Crystal, Symmetry, Case, Method, Result
MgFeF6, P42nm, element: Li, r2SCAN+U, average lithium insertion voltage 6.82 V; interstitial lithium storage capacity 133 mAh/g
orthorhombic SrNb₂O₆ (strontium metaniobate), #38, element: Li, r2SCAN, average lithium insertion voltage 1.56 V
orthorhombic Cr₅O₁₂, #60, element: Li, r2SCAN+U, average lithium insertion voltage 3.26 V; interstitial lithium storage capacity 115 mAh/g
triclinic CaFeF₆, #2, element: Li, r2SCAN+U, average lithium insertion voltage 6.31 V; interstitial lithium storage capacity 124 mAh/g
monoclinic NiVO₄, #15, element: Li, r2SCAN+U, average lithium insertion voltage 4.63 V; interstitial lithium storage capacity 148 mAh/g
orthorhombic CoGeF₈, #44, element: Li, r2SCAN, average lithium insertion voltage 6.45 V; interstitial lithium storage capacity 92 mAh/g
rhombohedral NiScF₆, #148, element: Li, r2SCAN+U, average lithium insertion voltage 5.91 V; interstitial lithium storage capacity 119 mAh/g
monoclinic Cu₂MgO₄, #15, element: Li, r2SCAN, average lithium insertion voltage 3.47 V; interstitial lithium storage capacity 121 mAh/g
monoclinic Ca₂Ni₃Mn₂O₁₂, #12, element: Li, r2SCAN+U, average lithium insertion voltage 3.93 V; interstitial lithium storage capacity 47 mAh/g